Calculated properties

| crystal | space group | system | theory | remark | result | expt. |
|---|---|---|---|---|---|---|
| tetragonal zirconium titanium silicide Zr₂TiSi₂ | P4/mbm | (100) surface plane, 6.8 Å film | PBEsol | - | specific surface energy 2.56 J/m2 | - |
| Al | R-3m | (10-10) surface, 10.7 Å film | HISS | doubtful: it includes the strain energy of another functional's geometry | specific surface energy 1.04 J/m2 | Al (Fm-3m): mean surface energy 1.08 J/m² (at the melting point) |
| MnPd3Al4 | P4/mmm | Re substituting for Mn, 1 in 4 | PBEsol | - | ΔE_sub 0.22 eV | - |
| TiNiSi | P-62m | Ga substituting for Si (next to 3 Ni and 6 Ti), 1 in 9 | BEEF-vdW | - | density of states within about 0.4 eV of the Fermi energy 0.735 states/eV per atom | - |
| monoclinic Ba₂OHI | C2/m | (100) surface plane, 18.2 Å film | r2SCAN+D3(BJ)-ATM | - | ionization energy 4.69 eV | - |
| monoclinic Cd₂Zn₆SeS₅Te₂ | Cm | - | r2SCAN | - | formation energy per atom -0.76 eV per atom | - |
| monoclinic titanium bromide TiBr₂ | C2/m | nanosheet, 2 layers | r2SCAN+rVV10+SOC | - | electron affinity (EA) 4.24 eV | - |
| rhombohedral intermetallic CoPdNi₃ | R3m | (112̄0) surface plane, 6.3 Å film | r2SCAN | - | mean nearest-neighbour distance 2.392 angstrom; vertical distance between the film's topmost and bottommost nuclei 5.560 angstrom; shortest nearest-neighbor distance 2.295 angstrom | - |
| Hf2Zr2CN | Cmmm | (100) surface, 7.5 Å film | PBEsol | - | specific surface energy 2.25 J/m2 | - |
| rhombohedral intermetallic Mg₅Y | R32 | neutral Mg-site vacancy (next to 9 Mg and 3 Y), 24-atom cell, Mg-rich | r2SCAN | - | energy of formation 1.14 eV | - |
| tetragonal CaCo₂B₂N | I4/mmm | (100) surface plane, 6.9 Å film | r2SCAN | - | specific surface energy 2.06 J/m2 | - |
| rhombohedral indium gallium zinc oxide InGaZnO₄ | R3m | Re substitutional on Ga, 1 in 4 | r2SCAN | - | ΔE_sub 4.48 eV | - |
| Mg3La | - | (0001) film, about 8 Å thick | HSE06 | - | WF 3.28 eV | - |
| Zn2GeSiAs4 | I-4 | - | PBEsol | - | bulk modulus K 72 GPa | - |
| rhombohedral Ga₂Al₃PAs₄ | R3m | - | HSE06 | - | computed widest band gap in the vicinity of the Fermi level 2.010 eV; computed HOMO-LUMO gap 2.010 eV | - |
| rhombohedral intermetallic PdAu₂ | R3̄m | - | r2SCAN-L | doubtful: it includes the strain energy of another functional's geometry | formation energy per atom -0.05 eV per atom | - |
| cubic intermetallic CaYAgCu | F4̄3m | neutral Ca-site vacancy, 32-atom cell | HSE06 | - | density of states within about 0.4 eV of the Fermi energy 0.638 states/eV per atom | - |
| trigonal BaRuTeO₆ | P312 | - | HSE06 | - | maximum local spin moment 1.330 μB | - |
| NbRuGe | P-6m2 | - | PET-MAD-S 1.6 (machine-learned potential) | - | Hill-averaged shear modulus G_H 62.22 GPa; VRH-averaged elastic modulus E 168.3 GPa; second-order elastic constant C11 315.4 GPa; second-order elastic constant C12 202.2 GPa; second-order elastic constant C13 91.89 GPa; second-order elastic constant C33 319.1 GPa | - |
| monoclinic HgGeSe | P2₁/m | (100) surface plane, 7.9 Å film | r2SCAN | doubtful: this method may have relaxed the cell to another structure than the given one | electron affinity (EA) 3.95 eV | - |
| monoclinic BiSO₃F | P2₁/m | (100) surface plane, 9.1 Å film | r2SCAN | - | ionization energy 6.87 eV | - |
| NiSe | P42/mnm | (100) surface, 9.6 Å film | r2SCAN | - | mean nearest-neighbour distance 2.313 angstrom; vertical distance between the film's topmost and bottommost nuclei 7.609 angstrom; shortest nearest-neighbor distance 2.295 angstrom | - |
| actinium platinum iodide AcPtI | - | nanosheet | HSE12 | - | electron affinity (EA) 4.02 eV | - |
| cubic magnesium zinc sulfide MgZn₃S₄ | P4̄3m | As substitutional on S, 1 in 16 | r2SCAN | - | ΔE_sub 2.94 eV | - |
| cubic intermetallic YRh₇ | Fm3̄m | neutral Rh-site vacancy (next to 12 Rh), 32-atom cell | PBEsol | - | density of states within about 0.4 eV of the Fermi energy 1.043 states/eV per atom | - |
| monoclinic cobalt hafnium germanide Co₂Hf₃Ge₄ | C2/m | Si substitutional on Ge (3-fold site), 1 in 16 | PBEsol | - | ΔE_sub -0.57 eV | - |
| monoclinic tantalum vanadium tin sulfide TaV₂SnS₈ | P2/m | In substitutional on vanadium (site 2 of 2), 1 in 4 | PBEsol+DMFT | - | long-time d-shell moment in the paramagnet (maximum over sites) 1.910 μB; maximum instantaneous local moment of a d shell 2.356 μB | - |
| K5AuCl4 | C2/m | (100) surface, 12.9 Å film | LDA | - | ionization energy 3.75 eV | - |
| orthorhombic AuRhGeSe₄ | Imma | - | WC | doubtful: it includes the strain energy of another functional's geometry | formation energy per atom -0.23 eV per atom | - |
| orthorhombic Zn₃In₂Ge₃N₈ | Cmm2 | neutral In-site vacancy (site 2 of 2), 32-atom cell, from the pure elements | PET-OMAD-S (machine-learned potential) | - | energy of formation 4.00 eV | - |
| monoclinic RhPoBr | C2/m | nanosheet, 2 layers | r2SCAN+D3(BJ) | - | electron affinity (EA) 4.06 eV | - |
| ScTiIrNi | F-43m | (110) surface, 10.9 Å film | LDA | doubtful: it includes the strain energy of another functional's geometry | specific surface energy 1.95 J/m2 | - |